baddeleyite-type HfO2, Au_Hf, net spin 0 μB at charge -3 and 1 μB at charge -4 | r2SCAN (remark: it has rearranged away from the named sites; one charge is never the lowest (negative U); such barriers missed their lab check, and real ones can be far lower) | classical capture barrier from the configuration-coordinate curves (electron capture at charge -3): 0.45 eV